ordered Sn0.625Si0.375 (No. 8) (applied [010]–[001] shear of +1.5%) was studied in DFT-r2SCAN, where its energy relative to the unstrained cell equals 0.747 meV/atom and its shear stress equals 0.554 GPa.

RuMn3S8 (R-3) was studied in optB88-vdW, where its computed band gap equals 0.00 eV.